Simulation summary

Compound & Symmetry & Theory & Magnetic moment per atom [μB/atom] \\
\hline
tetragonal Mg₁₇Gd₂Tc₄ & I4̄2m & PBE+U & 0.62 \\
BaMnO3 & R3m & PBE+U & 0.20 \\